Relaxed structures from a DFT study of these cases:
- N on Si's site with added H near the interface of HfO2 on Si(001)
- N on Si's site near the interface of HfO2 on Si(001)

They can include metastable forms and reference structures, such as a clean host or a free molecule. Learned potentials proposed many of the starting structures, and made any amorphous part.

A periodic cell (H5Hf39NO90Si103, charge -1, net moment 1 μB), relaxed in HSE06:
238
Lattice="10.8885 0 0 0 10.8885 0 -0.3885 -0.5417 31.6355" pbc="T T T"
O 1.365 9.361 0.18
O 1.204 4.141 0.308
Si 7.659 8.399 0.4
Si 0.186 10.48 0.404
Si 5.408 10.74 0.466
Si 2.42 3.071 0.558
Si 5.857 4.972 0.737
Si -0.002 5.189 0.663
Si 2.424 8.233 0.71
Si 7.475 3.188 0.772
Si 1.253 1.314 1.692
Si 9.355 9.481 1.705
Si 6.574 1.349 1.884
Si 4.002 4.101 1.932
Si 6.717 6.801 1.904
Si 3.959 9.518 1.895
Si 9.329 4.036 1.951
Si 1.165 6.751 1.973
Si 8.049 -0.015 3.127
Si 2.573 0.021 3.189
Si 10.751 2.605 3.159
Si 5.306 8.13 3.238
Si 10.653 8.153 3.207
Si 5.241 2.665 3.3
Si 2.615 5.442 3.271
Si 8.07 5.481 3.308
Si 1.223 4.017 4.532
Si 1.18 9.522 4.525
Si 6.693 9.521 4.532
Si 3.898 1.321 4.638
Si 9.382 1.306 4.555
Si 6.65 4.068 4.584
Si 3.936 6.804 4.625
Si 9.408 6.809 4.662
Si 5.315 -0.04 5.922
Si 10.721 -0.04 5.929
Si 8.028 2.691 5.912
Si 10.79 5.401 5.923
Si 2.539 8.163 5.919
Si 8.013 8.177 5.946
Si 2.55 2.698 5.961
Si 5.291 5.417 5.958
Si 1.183 1.327 7.285
Si 6.665 1.329 7.292
Si 3.923 4.057 7.321
Si 9.404 4.054 7.259
Si 1.224 6.773 7.311
Si 6.659 6.803 7.28
Si 3.928 9.497 7.264
Si 9.376 9.503 7.324
Si 2.553 -0.043 8.606
Si 10.738 2.698 8.641
Si 8.061 5.449 8.585
Si 5.274 8.136 8.629
Si 8.012 -0.03 8.68
Si 5.297 2.682 8.657
Si 2.573 5.419 8.693
Si 10.734 8.127 8.671
Si 6.71 4.104 9.922
Si 3.885 1.297 9.975
Si 9.399 1.342 10.008
Si 1.195 4.038 10.038
Si 3.948 6.794 10.028
Si 9.382 6.758 10.036
Si 1.225 9.493 10.009
Si 6.617 9.478 10.011
Si 5.226 -0.054 11.347
Si 8.057 2.768 11.296
Si 5.356 5.417 11.313
Si -0.113 -0.007 11.362
Si 2.565 2.656 11.373
Si 10.743 5.398 11.417
Si 2.585 8.149 11.386
Si 7.96 8.092 11.362
Si 6.457 1.581 12.488
Si 4.165 3.875 12.598
Si 9.306 9.546 12.601
Si 1.316 6.704 12.736
Si 1.236 1.313 12.815
Si 9.374 4.048 12.804
Si 6.639 6.718 12.797
Si 3.887 9.506 12.812
N 5.36 2.743 13.226
Si 7.856 0.159 13.782
Si 10.69 8.125 13.921
H 5.018 2.356 14.125
Si 2.809 5.252 14.066
Si 5.23 8.072 14.126
Si -0.107 2.712 14.173
Si 7.981 5.342 14.216
Si 2.574 -0.013 14.266
Si 6.659 9.613 15.144
Si 9.214 1.318 15.28
Si 9.47 6.753 15.373
Si 1.108 9.399 15.382
Si 1.381 4.051 15.509
Si 3.946 6.677 15.608
Si 3.923 1.239 15.725
Si 6.647 4.083 15.727
Si 8.119 8.347 16.393
Si 10.321 10.588 16.526
Si 1.988 7.589 16.585
Si 0.348 5.838 16.662
Si 5.519 -0.043 16.782
Si 7.649 2.248 16.783
Si 2.958 2.934 16.945
Si 5.16 5.216 17.14
O 9.177 9.482 17.184
O 6.996 7.671 17.312
O 6.652 1.044 17.357
O 4.062 4.029 17.64
O 10.59 0.424 17.991
H 8.366 2.758 17.977
H 2.214 7.998 17.991
O 5.068 9.83 18.028
O -0.032 5.396 18.174
O 2.376 2.454 18.418
O 5.723 5.809 18.57
Hf 5.982 8.007 19.013
Hf 9.214 10.24 19.282
Hf 0.986 1.401 19.442
O 7.719 8.981 19.416
O 1.673 10.311 19.534
O 3.902 7.907 19.594
Hf 3.68 10.005 19.705
O 10.554 2.836 19.78
O 8.069 0.89 19.905
Hf 10.103 4.861 19.926
O 8.576 6.162 19.855
O 4.301 1.077 19.952
O 5.938 3.029 20.05
Hf 3.892 3.193 20.145
O 10.109 8.767 20.286
O 2.461 4.594 20.501
Hf 6.813 4.983 20.452
O 8.487 3.786 20.623
O 5.475 9.765 20.659
O 10.478 0.388 20.765
Hf 6.219 0.945 20.773
O 6.518 7.154 20.765
O 2.049 1.979 21.073
O 4.797 5.085 21.052
Hf 3.328 6.633 21.133
Hf 8.382 7.865 21.172
Hf 9.2 2.025 21.358
O 0.31 5.274 21.529
Hf 0.84 9.588 21.462
O 1.495 7.652 21.575
O 2.922 10.091 21.633
O 7.623 9.877 21.901
O 7.31 1.959 22.188
O 3.994 2.916 22.217
Hf 1.648 3.815 22.276
O 4.4 7.685 22.337
O 9.115 6.355 22.429
O 6.879 4.942 22.501
O -0.239 2.824 22.559
O 5.237 0.518 22.652
Hf 3.192 0.898 22.715
Hf 5.698 9.114 22.737
O 10.157 8.731 22.829
O 3.018 5.456 22.934
Hf 0.137 6.766 22.986
Hf 4.986 4.538 23.204
O 1.041 -0.263 23.277
O 7.403 7.966 23.271
O 9.21 0.771 23.409
O 2.023 2.256 23.677
Hf 8.608 9.758 23.715
Hf 7.815 6.014 24.02
Hf 0.195 1.482 24.079
Hf 6.767 1.498 24.088
O 0.849 5.052 24.056
O 1.613 7.737 24.344
O 5.925 3.238 24.398
O 6.658 10.367 24.421
O 3.299 -0.241 24.479
O 5.716 5.991 24.52
O 9.92 6.655 24.842
O 4.966 8.589 24.76
Hf 2.598 6.007 24.937
O 3.643 4.258 25.08
O 8.534 4.417 25.223
Hf 1.653 9.597 25.234
O 0.232 2.861 25.539
O 5.132 1.335 25.615
O 8.841 9.61 25.71
O 0.729 0.413 25.793
O 7.97 1.517 25.775
Hf 10.502 4.805 25.763
O 7.642 7.031 25.861
Hf 4.786 10.274 25.877
Hf 5.667 7.255 26.1
Hf 4.383 3.01 26.377
O 1.4 5.656 26.54
O 3.646 6.829 26.491
Hf 9.405 7.773 26.565
O 0.334 8.728 26.721
O 3.055 9.491 26.767
Hf 7.801 3.287 26.865
O 5.939 4.177 26.905
O 6.222 9.194 27.052
Hf 8.012 -0.129 27.313
O 2.515 2.695 27.339
Hf 0.486 1.828 27.352
O 9.779 3.388 27.363
O 9.899 5.994 27.515
O 4.502 0.312 27.948
O 9.829 0.494 27.862
O 7.123 1.705 28.046
Hf 2.317 6.643 28.106
O 6.093 6.733 28.129
O 8.904 8.9 28.215
O 1.439 0.214 28.548
O 7.824 4.333 28.744
O 3.671 5.28 28.688
Hf -0.068 9.721 28.678
O 4.734 2.945 28.777
Hf 3.12 9.917 28.761
Hf 5.847 4.881 28.889
Hf 10.095 4.624 29.023
O 1.649 8.444 28.97
O 0.537 2.971 29.087
O 6.948 -0.445 29.181
Hf 2.512 3.606 29.158
O 1.203 5.35 29.185
Hf 6.375 8.485 29.179
Hf 5.64 1.159 29.279
O 4.405 8.496 29.295
O 7.494 7.381 30.509
O 10.24 10.227 30.523
O 4.505 0.032 30.706
O 2.772 2.431 30.754
O 5.387 4.846 30.813
H 7.308 2.3 30.935
O 9.793 5.101 30.925
H 2.686 7.016 31.19
O 6.126 9.046 31.629

A periodic cell (H5Hf39NO90Si103, charge -2), relaxed in HSE06:
238
Lattice="10.8885 0 0 0 10.8885 0 -0.3885 -0.5417 31.6355" pbc="T T T"
O 6.602 9.637 0.053
O 1.443 9.391 0.166
O 1.267 4.169 0.307
Si 7.71 8.415 0.412
Si 0.236 10.478 0.405
Si 2.456 3.067 0.575
Si 5.543 10.813 0.562
Si 5.918 4.961 0.741
Si 0.044 5.201 0.663
Si 2.501 8.267 0.713
Si 7.555 3.191 0.807
Si 1.29 1.318 1.711
Si 9.423 9.475 1.727
Si 4.062 4.091 1.942
Si 6.767 6.805 1.906
Si 4.035 9.553 1.907
Si 6.695 1.377 1.988
Si 9.396 4.054 1.983
Si 1.231 6.771 1.963
Si 2.629 0.032 3.207
Si 8.148 -0.021 3.19
Si 10.807 2.616 3.192
Si 10.724 8.154 3.228
Si 5.309 2.681 3.344
Si 2.671 5.452 3.274
Si 8.124 5.497 3.325
Si 5.362 8.142 3.25
Si 9.464 1.312 4.609
Si 1.284 4.031 4.556
Si 6.72 4.083 4.618
Si 3.992 6.815 4.641
Si 1.244 9.53 4.551
Si 6.755 9.517 4.563
Si 3.956 1.329 4.662
Si 9.465 6.816 4.684
Si 5.374 -0.034 5.948
Si 10.803 -0.034 5.973
Si 2.612 2.71 5.983
Si 8.097 2.699 5.954
Si -0.049 5.405 5.956
Si 5.343 5.421 5.975
Si 2.6 8.175 5.951
Si 8.069 8.171 5.979
Si 1.267 1.339 7.323
Si 6.716 1.343 7.322
Si 9.478 4.05 7.319
Si 1.279 6.778 7.338
Si 6.711 6.782 7.304
Si 3.988 9.512 7.305
Si 9.429 9.513 7.343
Si 3.981 4.064 7.35
Si 8.084 5.415 8.635
Si 5.325 8.116 8.641
Si 2.642 0.001 8.667
Si 8.069 -0.016 8.697
Si -0.048 2.7 8.702
Si 5.344 2.691 8.7
Si 2.628 5.421 8.725
Si -0.106 8.136 8.688
Si 9.452 1.363 10.03
Si 6.738 4.074 10.012
Si 9.422 6.747 10.029
Si 1.28 9.521 10.008
Si 6.654 9.478 9.99
Si 3.975 1.33 10.082
Si 1.323 4.024 10.128
Si 3.996 6.789 10.062
Si 8.007 8.11 11.328
Si 5.332 -0.065 11.379
Si -0.05 0.014 11.372
Si 8.051 2.679 11.36
Si -0.116 5.382 11.407
Si 5.372 5.412 11.392
Si 2.617 8.172 11.385
Si 2.732 2.709 11.57
Si 6.556 1.44 12.642
Si 9.391 9.504 12.571
Si 1.25 6.79 12.7
Si 9.378 4.045 12.773
Si 6.671 6.785 12.777
Si 3.919 9.527 12.803
Si 1.267 1.345 12.857
Si 4.099 4.174 12.945
Si 7.98 0.052 13.728
Si 10.646 8.096 13.905
H 5.279 2.571 14.053
Si 7.97 5.361 14.148
Si 2.627 5.501 14.119
Si 5.229 8.098 14.134
Si -0.121 2.741 14.182
Si 2.55 -0.052 14.266
N 5.013 3.542 14.307
Si 6.65 9.657 15.117
Si 9.169 1.346 15.251
Si 1.028 9.409 15.336
Si 6.322 4.107 15.353
Si 9.424 6.75 15.364
Si 1.344 4.106 15.509
Si 3.873 6.808 15.665
Si 3.242 0.708 16.407
Si 8.082 8.369 16.369
Si 10.275 -0.257 16.499
Si 7.429 2.35 16.515
Si 1.906 7.684 16.637
Si 5.433 -0.039 16.748
Si 0.315 5.88 16.669
Si 2.915 2.969 16.943
Si 5.126 5.254 17.057
O 6.466 1.183 17.203
O 9.145 9.5 17.164
O 7.006 7.632 17.297
H 8.053 3.096 17.649
O 4.089 4.026 17.55
O 10.549 0.428 17.981
H 2.05 8.132 18.042
O 5.192 9.799 18.029
O -0.068 5.434 18.179
O 2.318 2.687 18.481
O 5.749 5.77 18.495
Hf 5.974 8.001 18.969
Hf 1.001 1.39 19.348
Hf 9.201 10.224 19.259
O 7.71 8.954 19.402
O 3.878 7.902 19.546
Hf 3.641 10.019 19.588
O 1.608 10.287 19.554
O 10.54 2.812 19.732
O 8.022 0.872 19.825
O 8.552 6.15 19.849
O 4.247 1.09 19.888
Hf 10.079 4.842 19.899
O 5.891 3.022 20.025
Hf 3.839 3.217 20.106
O 10.084 8.747 20.284
Hf 6.78 4.975 20.392
O 8.449 3.763 20.544
O 2.424 4.633 20.501
O 5.424 9.782 20.613
O 10.446 0.384 20.727
Hf 6.176 0.956 20.706
O 6.483 7.146 20.733
O 2.013 1.982 21.032
O 4.766 5.088 21.002
Hf 3.295 6.639 21.092
Hf 8.348 7.846 21.146
Hf 9.183 2.012 21.278
Hf 0.823 9.584 21.422
O 0.261 5.258 21.518
O 1.465 7.641 21.561
O 2.911 10.099 21.574
O 7.584 9.861 21.878
O 7.303 1.939 22.118
O 3.943 2.925 22.183
Hf 1.614 3.806 22.249
O 4.37 7.68 22.304
O 6.849 4.957 22.449
O 9.081 6.349 22.423
O 10.603 2.805 22.522
O 5.214 0.543 22.604
Hf 3.165 0.902 22.652
Hf 5.652 9.118 22.675
O 10.122 8.72 22.836
O 2.999 5.446 22.919
Hf 0.104 6.756 22.966
O 1.009 -0.282 23.248
Hf 4.968 4.527 23.16
O 7.352 7.956 23.254
O 9.154 0.751 23.411
O 1.98 2.238 23.64
Hf 8.564 9.731 23.689
Hf 0.152 1.467 24.039
Hf 6.762 1.496 24.018
O 0.816 5.033 24.032
Hf 7.766 6.005 23.991
O 5.964 3.241 24.307
O 1.588 7.706 24.328
O 3.274 -0.249 24.425
O 6.586 10.367 24.399
O 5.665 5.976 24.496
O 4.927 8.565 24.726
O 9.883 6.638 24.828
Hf 2.575 5.965 24.908
O 3.618 4.211 25.074
O 8.492 4.406 25.192
Hf 1.614 9.587 25.161
O 0.179 2.838 25.507
O 5.09 1.362 25.577
Hf 10.454 4.784 25.735
O 8.773 9.587 25.689
O 0.697 0.4 25.76
O 7.924 1.502 25.754
Hf 4.785 10.278 25.797
O 7.591 7.002 25.855
Hf 5.615 7.247 26.078
Hf 4.309 2.977 26.41
O 1.36 5.597 26.507
O 3.603 6.785 26.486
Hf 9.363 7.756 26.537
O 0.284 8.726 26.674
O 3.04 9.444 26.675
Hf 7.741 3.279 26.825
O 5.881 4.165 26.88
O 6.169 9.189 27.025
Hf 7.966 -0.125 27.277
Hf 0.429 1.809 27.32
O 2.44 2.673 27.343
O 9.726 3.367 27.334
O 9.867 5.977 27.498
O 9.789 0.465 27.845
O 4.442 0.318 27.923
O 7.099 1.715 28.031
Hf 2.234 6.571 28.07
O 6.003 6.744 28.139
O 8.865 8.873 28.2
O 1.397 0.178 28.506
Hf 3.053 9.866 28.613
O 4.677 2.938 28.745
O 7.779 4.344 28.712
O 3.604 5.253 28.712
Hf -0.122 9.692 28.655
Hf 5.789 4.872 28.868
O 1.613 8.386 28.901
Hf 10.016 4.592 29.008
O 6.93 -0.442 29.13
O 0.462 2.928 29.08
Hf 2.434 3.569 29.173
O 1.133 5.301 29.17
Hf 6.368 8.496 29.174
Hf 5.6 1.149 29.258
O 4.42 8.648 29.386
O 7.498 7.405 30.509
O 10.258 10.19 30.521
O 2.753 2.392 30.746
O 5.423 4.806 30.807
O 4.72 0.225 30.866
O 9.797 5.065 30.927
H 7.397 2.276 30.984
H 2.755 7.043 31.191

A periodic cell (H5Hf39NO90Si103, charge -2), relaxed in HSE06:
238
Lattice="10.8885 0 0 0 10.8885 0 -0.3885 -0.5417 31.6355" pbc="T T T"
O 6.572 9.625 0.049
O 1.4 9.368 0.169
O 1.225 4.146 0.314
Si 7.683 8.407 0.41
Si 0.208 10.471 0.4
Si 5.497 10.794 0.538
Si 2.429 3.059 0.565
Si 5.885 4.958 0.739
Si 0.013 5.191 0.662
Si 2.465 8.248 0.708
Si 7.514 3.183 0.799
Si 1.263 1.308 1.7
Si 9.389 9.471 1.718
Si 4.026 4.084 1.931
Si 6.736 6.799 1.902
Si 3.998 9.539 1.896
Si 6.642 1.366 1.967
Si 9.357 4.043 1.972
Si 1.197 6.756 1.962
Si 2.594 0.019 3.196
Si 8.1 -0.028 3.167
Si 10.771 2.603 3.175
Si 5.326 8.13 3.24
Si 10.685 8.144 3.215
Si 5.261 2.671 3.331
Si 2.637 5.435 3.265
Si 8.086 5.484 3.319
Si 1.246 4.016 4.541
Si 1.204 9.518 4.534
Si 6.716 9.51 4.548
Si 9.416 1.303 4.584
Si 6.669 4.074 4.603
Si 3.955 6.798 4.625
Si 3.912 1.317 4.655
Si 9.428 6.808 4.672
Si 5.33 -0.05 5.934
Si 10.749 -0.049 5.947
Si 8.042 2.685 5.925
Si 10.804 5.394 5.935
Si 2.556 8.152 5.923
Si 2.564 2.693 5.977
Si 5.304 5.416 5.971
Si 8.032 8.168 5.964
Si 1.196 1.321 7.302
Si 6.678 1.323 7.305
Si 9.413 4.048 7.272
Si 3.939 4.052 7.334
Si 1.24 6.768 7.321
Si 6.674 6.792 7.294
Si 3.942 9.481 7.273
Si 9.394 9.499 7.337
Si 2.563 -0.058 8.611
Si 8.066 5.434 8.607
Si 5.282 8.115 8.639
Si 8.027 -0.035 8.691
Si 5.31 2.676 8.671
Si 10.738 2.687 8.654
Si 2.586 5.412 8.706
Si 10.746 8.117 8.683
Si 3.891 1.284 9.975
Si 9.397 1.343 10.035
Si 1.195 4.031 10.039
Si 6.715 4.091 9.954
Si 9.39 6.749 10.048
Si 1.234 9.487 10.021
Si 6.631 9.46 10.005
Si 3.964 6.773 10.052
Si 5.226 -0.087 11.327
Si 8.04 2.748 11.342
Si -0.107 -0.011 11.374
Si 2.553 2.636 11.363
Si 5.351 5.385 11.359
Si 10.743 5.383 11.427
Si 2.592 8.136 11.392
Si 7.96 8.078 11.369
Si 6.412 1.531 12.502
Si 4.134 3.815 12.622
Si 9.303 9.54 12.598
Si 1.323 6.688 12.735
Si 1.242 1.312 12.83
Si 9.372 4.05 12.831
Si 6.663 6.693 12.82
Si 3.904 9.491 12.81
N 5.2 2.561 13.241
Si 7.861 0.157 13.784
Si 10.693 8.117 13.903
Si 2.826 5.252 14.072
Si 5.246 8.062 14.127
Si -0.096 2.715 14.19
H 5.485 2.841 14.199
Si 2.585 -0.031 14.254
Si 7.985 5.328 14.271
Si 6.647 9.63 15.146
Si 9.196 1.345 15.286
Si 1.104 9.402 15.348
Si 9.478 6.769 15.354
Si 1.4 4.07 15.517
Si 3.972 6.669 15.617
Si 6.585 4.069 15.676
Si 3.34 0.765 16.357
Si 8.125 8.361 16.384
Si 10.328 -0.282 16.499
Si 0.359 5.868 16.643
Si 2.007 7.612 16.561
Si 5.494 -0.036 16.791
Si 7.627 2.322 16.777
Si 2.988 2.992 16.981
Si 5.251 5.227 17.142
O 9.184 9.497 17.171
O 6.573 1.12 17.29
O 7.032 7.661 17.32
O 4.132 4.052 17.671
O 10.588 0.435 17.971
H 8.383 2.674 18.003
H 2.214 8.032 17.967
O 5.194 9.797 18.053
O -0.024 5.432 18.159
O 2.359 2.668 18.495
O 5.752 5.838 18.602
Hf 6.005 8.015 19.008
Hf 9.23 10.243 19.261
Hf 1.021 1.403 19.365
O 7.745 8.974 19.422
O 1.645 10.302 19.549
O 3.901 7.927 19.581
Hf 3.673 10.033 19.616
O 10.568 2.831 19.747
O 8.055 0.877 19.873
O 4.281 1.109 19.909
Hf 10.105 4.862 19.888
O 8.583 6.177 19.86
O 5.93 3.049 20.043
Hf 3.877 3.24 20.099
O 10.126 8.769 20.271
Hf 6.813 5.006 20.432
O 2.456 4.644 20.507
O 8.483 3.788 20.567
O 5.456 9.8 20.638
O 10.48 0.401 20.735
Hf 6.203 0.979 20.731
O 6.523 7.19 20.797
O 2.036 1.991 21.046
O 4.796 5.108 21.04
Hf 3.317 6.649 21.107
Hf 8.4 7.876 21.169
Hf 9.208 2.033 21.297
Hf 0.848 9.595 21.427
O 0.285 5.268 21.513
O 1.484 7.652 21.572
O 2.928 10.117 21.59
O 7.616 9.866 21.899
O 7.327 1.966 22.144
O 3.97 2.938 22.191
Hf 1.639 3.814 22.25
O 4.381 7.692 22.328
O 9.1 6.348 22.434
O -0.255 2.817 22.537
O 6.873 4.954 22.483
O 5.243 0.559 22.623
Hf 3.199 0.921 22.66
Hf 5.691 9.108 22.685
O 10.124 8.717 22.814
O 3.011 5.457 22.93
Hf 0.122 6.759 22.969
Hf 4.981 4.536 23.177
O 1.011 -0.289 23.267
O 7.388 7.969 23.294
O 9.181 0.768 23.422
O 2.008 2.245 23.651
Hf 8.59 9.749 23.706
Hf 0.18 1.475 24.049
Hf 6.776 1.507 24.036
O 0.831 5.042 24.039
Hf 7.789 6.016 24.007
O 5.963 3.247 24.347
O 1.597 7.718 24.336
O 3.289 -0.241 24.434
O 6.616 10.377 24.412
O 5.684 5.987 24.51
O 4.951 8.576 24.736
O 9.9 6.648 24.837
Hf 2.586 5.981 24.916
O 3.629 4.229 25.077
O 8.511 4.412 25.205
Hf 1.634 9.597 25.172
O 0.201 2.847 25.517
O 5.107 1.36 25.587
Hf 10.473 4.792 25.741
O 8.797 9.595 25.705
O 0.718 0.408 25.773
O 7.942 1.508 25.769
Hf 4.798 10.283 25.808
O 7.61 7.002 25.879
Hf 5.633 7.253 26.086
Hf 4.335 2.989 26.398
O 1.376 5.611 26.518
O 3.617 6.802 26.491
Hf 9.379 7.762 26.549
O 0.303 8.732 26.69
O 3.055 9.459 26.692
Hf 7.76 3.285 26.835
O 5.898 4.173 26.893
O 6.19 9.195 27.037
Hf 7.982 -0.12 27.291
Hf 0.448 1.817 27.327
O 2.465 2.68 27.34
O 9.742 3.373 27.343
O 9.886 5.983 27.507
O 4.465 0.321 27.927
O 9.805 0.474 27.851
O 7.111 1.719 28.042
Hf 2.255 6.59 28.078
O 6.021 6.746 28.142
O 8.88 8.881 28.211
O 1.413 0.19 28.52
Hf 3.074 9.882 28.635
O 7.795 4.347 28.722
O 3.623 5.264 28.706
Hf -0.104 9.701 28.657
O 4.692 2.944 28.757
Hf 5.807 4.878 28.873
O 1.629 8.402 28.918
Hf 10.04 4.601 29.01
O 6.94 -0.437 29.149
O 0.487 2.941 29.081
Hf 2.46 3.58 29.164
O 1.155 5.315 29.181
Hf 6.373 8.499 29.171
Hf 5.612 1.156 29.264
O 4.423 8.623 29.374
O 7.488 7.397 30.512
O 10.245 10.202 30.519
O 2.746 2.403 30.747
O 4.667 0.188 30.832
O 5.404 4.813 30.809
O 9.784 5.073 30.926
H 7.354 2.273 30.974
H 2.722 7.024 31.19

A periodic cell (H4Hf39NO90Si103, charge +1), relaxed in r2SCAN:
237
Lattice="10.8885 0 0 0 10.8885 0 -0.3885 -0.5417 31.6355" pbc="T T T"
O 1.313 9.354 0.165
O 1.178 4.155 0.292
Si 7.628 8.401 0.404
Si 0.151 10.494 0.396
Si 5.348 10.724 0.43
Si 2.4 3.091 0.555
Si 10.857 5.204 0.65
Si 5.818 4.988 0.727
Si 2.375 8.229 0.705
Si 7.426 3.19 0.755
Si 1.218 1.331 1.683
Si 9.312 9.504 1.708
Si 6.504 1.357 1.865
Si 3.961 4.129 1.947
Si 9.284 4.051 1.931
Si 6.673 6.814 1.907
Si 3.907 9.523 1.887
Si 1.115 6.763 1.986
Si 7.989 0.004 3.126
Si 2.527 0.035 3.188
Si 10.704 2.624 3.15
Si 5.258 8.146 3.239
Si 10.605 8.174 3.223
Si 5.192 2.682 3.317
Si 2.564 5.461 3.29
Si 8.027 5.492 3.308
Si 1.162 4.036 4.545
Si 1.132 9.55 4.544
Si 6.634 9.54 4.543
Si 9.327 1.335 4.555
Si 6.609 4.096 4.606
Si 3.886 6.832 4.64
Si 3.834 1.334 4.657
Si 9.349 6.829 4.677
Si 5.255 -0.026 5.945
Si 10.665 -0.005 5.943
Si 7.987 2.718 5.937
Si 10.729 5.42 5.947
Si 2.493 8.193 5.944
Si 2.479 2.717 5.984
Si 5.242 5.455 5.983
Si 7.949 8.198 5.967
Si 1.104 1.361 7.336
Si 6.601 1.362 7.3
Si 3.865 4.083 7.326
Si 9.353 4.082 7.312
Si 1.169 6.8 7.323
Si 6.596 6.847 7.336
Si 3.875 9.515 7.318
Si 9.311 9.539 7.333
Si 2.501 -0.002 8.643
Si 7.988 5.472 8.635
Si 7.941 0.012 8.691
Si 5.236 2.717 8.669
Si 10.67 2.732 8.736
Si 2.523 5.444 8.703
Si 5.215 8.169 8.729
Si 10.671 8.16 8.669
Si 3.839 1.351 10.014
Si 6.617 4.126 9.973
Si 9.323 6.804 10.048
Si 1.155 9.525 10.009
Si 9.261 1.379 10.081
Si 1.186 4.086 10.099
Si 3.88 6.767 10.1
Si 6.567 9.575 10.085
Si 10.688 0.019 11.355
Si 7.895 2.813 11.416
Si 5.282 5.374 11.438
Si 10.693 5.451 11.427
Si 7.907 8.143 11.385
Si 2.504 8.171 11.387
Si 5.159 0.061 11.453
Si 2.564 2.692 11.464
Si 9.277 9.561 12.629
Si 1.129 1.36 12.781
Si 6.352 1.644 12.789
Si 9.311 4.109 12.79
Si 1.224 6.775 12.762
Si 6.572 6.78 12.805
Si 3.825 9.516 12.789
Si 4.071 3.903 12.878
Si 7.858 0.175 13.828
N 5.204 2.756 14.015
Si 10.639 8.177 14.007
Si 2.544 0.074 14.146
Si 2.688 5.373 14.135
Si 5.161 8.12 14.149
Si 10.703 2.77 14.155
Si 7.881 5.363 14.175
Si 6.616 9.646 15.142
Si 4.103 1.62 15.246
Si 9.198 1.37 15.312
Si 6.301 3.858 15.322
Si 1.121 9.499 15.445
Si 1.232 4.139 15.502
Si 9.353 6.767 15.462
Si 3.881 6.764 15.671
Si 8.026 8.4 16.44
Si 10.286 -0.253 16.547
Si 5.455 0.149 16.6
Si 7.538 2.337 16.66
Si 0.284 5.913 16.72
Si 1.933 7.668 16.669
Si 2.862 3.006 16.783
Si 5.048 5.166 17.071
O 9.142 9.508 17.171
O 6.581 1.146 17.314
O 6.82 7.792 17.305
O 3.904 4.043 17.597
O 4.597 10.214 17.705
H 8.066 3.196 17.756
O 10.556 0.431 18.01
O 2.311 2.092 18.006
H 2.109 8.052 18.086
O 0.026 5.423 18.233
O 5.814 5.64 18.434
Hf 6.012 7.943 19.134
Hf 9.263 10.197 19.303
Hf 1.032 1.38 19.4
O 7.799 8.887 19.406
O 3.941 7.87 19.519
O 1.669 10.271 19.491
Hf 3.685 10.019 19.579
O 10.613 2.819 19.731
O 8.117 0.863 19.849
O 8.616 6.104 19.828
O 4.342 1.068 19.961
O 6.035 2.973 20.019
Hf 10.16 4.826 19.966
Hf 4.011 3.167 20.244
O 10.174 8.706 20.285
Hf 6.894 4.896 20.442
O 5.557 9.708 20.395
O 2.533 4.552 20.465
Hf 6.277 0.866 20.735
O 8.559 3.734 20.662
O 10.526 0.354 20.753
O 6.577 7.047 20.771
O 2.129 1.993 20.998
O 4.87 5.036 21.035
Hf 3.358 6.6 21.114
Hf 8.462 7.817 21.177
Hf 9.251 1.963 21.37
Hf 0.907 9.558 21.441
O 0.399 5.258 21.532
O 1.566 7.62 21.563
O 2.98 10.056 21.557
O 7.634 9.85 21.862
O 7.345 1.888 22.169
O 4.108 2.85 22.248
Hf 1.701 3.789 22.268
O 4.461 7.681 22.27
O 9.186 6.301 22.406
O -0.181 2.8 22.529
O 6.952 4.892 22.492
O 5.279 0.382 22.583
Hf 3.238 0.815 22.698
O 10.204 8.702 22.815
Hf 5.742 9.086 22.77
O 3.088 5.429 22.913
Hf 0.208 6.742 22.994
O 1.119 -0.275 23.232
Hf 5.066 4.512 23.223
O 7.469 7.937 23.245
O 9.277 0.739 23.366
O 2.082 2.222 23.635
Hf 8.661 9.735 23.703
O 0.914 5.018 24.048
Hf 7.885 5.98 24.011
Hf 0.258 1.456 24.069
Hf 6.828 1.474 24.09
O 1.679 7.708 24.328
O 3.357 -0.299 24.447
O 6.034 3.233 24.412
O 6.719 10.343 24.419
O 5.773 5.979 24.498
O 5.034 8.563 24.729
O 9.982 6.635 24.828
Hf 2.665 5.975 24.942
O 3.706 4.219 25.074
O 8.595 4.398 25.205
Hf 1.701 9.556 25.251
O 0.301 2.84 25.522
O 5.157 1.312 25.564
O 8.044 1.5 25.742
O 8.907 9.593 25.687
O 0.78 0.384 25.774
Hf 10.565 4.782 25.76
O 7.701 7.012 25.84
Hf 4.825 10.253 25.88
Hf 5.73 7.231 26.099
Hf 4.426 2.976 26.394
O 1.459 5.645 26.538
O 3.708 6.823 26.475
Hf 9.462 7.751 26.564
O 0.397 8.693 26.718
Hf 7.841 3.274 26.841
O 3.097 9.479 26.767
O 5.977 4.172 26.896
O 6.267 9.174 27.034
Hf 8.058 -0.158 27.299
Hf 0.528 1.811 27.349
O 2.559 2.676 27.335
O 9.822 3.365 27.345
O 9.942 5.972 27.503
O 9.866 0.478 27.843
O 4.542 0.307 27.923
O 7.136 1.675 27.994
Hf 2.381 6.657 28.113
O 6.166 6.713 28.114
O 8.946 8.883 28.203
O 1.475 0.209 28.543
O 7.867 4.3 28.736
O 3.722 5.273 28.662
Hf -0.031 9.71 28.695
O 4.778 2.932 28.777
Hf 3.163 9.923 28.797
Hf 5.897 4.868 28.887
Hf 10.138 4.609 29.016
O 1.68 8.454 28.994
O 0.577 2.961 29.081
O 6.979 -0.467 29.179
Hf 2.552 3.609 29.152
O 1.249 5.355 29.177
O 4.41 8.423 29.231
Hf 6.391 8.462 29.175
Hf 5.682 1.145 29.266
O 7.494 7.369 30.518
O 10.222 10.252 30.507
O 4.441 -0.035 30.631
O 2.791 2.452 30.766
O 5.376 4.867 30.801
H 7.247 2.296 30.912
O 9.79 5.127 30.899
H 2.644 6.998 31.195
O 6.083 9.037 31.602
